DFT results

Cd1 Se4 Zn3 (P3m1, No. 156) by PET-OMAD-S (machine-learned potential) → single-crystal elastic constant C44 19.87 GPa, polycrystalline Poisson's ratio ν (Hill average) 0.323, polycrystalline longitudinal sound velocity 4.030 km s⁻¹, polycrystalline transverse sound velocity 2.063 km s⁻¹, ΘD (elastic) 239.3 K